r²SCAN run on RhIn4 [P2/m], neutral In-on-Rh antisite, 30-atom cell finished: density of states within about 0.4 eV of the Fermi level = 0.457 states/eV per atom
GGA-PBEsol run on SrNi3Al2 [P6/mmm, no. 191] finished: density of states within about 0.4 eV of the Fermi level = 0.449 states/eV per atom
WC run on PdPt2Al [P4/mmm, no. 123] finished: density of states within about 0.4 eV of the Fermi level = 0.692 states/eV per atom
r²SCAN run on Pb2Sn3HgTe6 [P-1, no. 2], V(Sn)^0 defect (site 1 of 2), supercell of 36 atoms finished: density of states within about 0.4 eV of the Fermi level = 0.338 states/eV per atom